(10-14) MnCl<sub>2</sub>, top Mn atom (originally bonded to 5 Cl) carrying 2 acac (the surface has 2 Cl fewer), surface unit cell of 1.58 nm² / r2SCAN+rVV10 / Bader charge of the Mn atom: 1.52 e / total Bader charge of the ligands: -1.50 e / outward displacement of the Mn atom: 0.42 Å / length of the Mn atom's shortest bond to the surface: 2.51 Å / number of the Mn atom's remaining bonds to the surface: 3
α-Si<sub>3</sub>N<sub>4</sub>, Mn<sub>Si</sub> defect, Wyckoff 6c, CN = 4 (N), d<sub>avg</sub> = 1.74 Å / r2SCAN / Bader charge of the Mn atom (defect charge +1): 1.74 e / Bader charge of the Mn atom (defect charge 0): 1.69 e / Bader charge of the Mn atom (defect charge -1): 1.58 e / Bader charge of the Mn atom (defect charge -2): 1.36 e